At the PBEsol on HSE06 geometries level, an O vacancy with added H (charge +3; 1.0 Å into the amorphous HfO2 from the interface; nearest its centre are H at 0.0 Å, O at 1.0 Å and O at 1.7 Å) in a stack of amorphous HfO2 on amorphous InGaZn4O7 (remark: atoms' shifts narrowly missed their lab check; one small model of the interface; includes a wider rearrangement of the stack; atoms move off their sites; the passivant doesn't stay bonded at the defect) shows an initial-state Hf 4f binding-energy shift caused by the defect (one atom 2.7 Å from the defect's centre) of 0.45 eV, an initial-state O 1s binding-energy shift caused by the defect (one atom 2.7 Å from the defect's centre) of 0.21 eV, an initial-state Zn 2p binding-energy shift caused by the defect (one atom 2.7 Å from the defect's centre) of 0.48 eV, an initial-state O 1s binding-energy shift caused by the defect (one atom 2.9 Å from the defect's centre) of 0.59 eV, an initial-state Hf 4f binding-energy shift caused by the defect (one atom 3.1 Å from the defect's centre, the lower in value of 2 sorts there) of 0.11 eV and an initial-state Hf 4f binding-energy shift caused by the defect (one atom 3.1 Å from the defect's centre, the higher in value of 2 sorts there) of 0.46 eV.